Simulation summary

r2SCAN gives Li₅ON (P3m1) a ΔEf of -1.0 eV atom⁻¹.
r²SCAN+rVV10 gives Cs2AgVS4 (Fddd) a ΔEf of -1.2 eV atom⁻¹.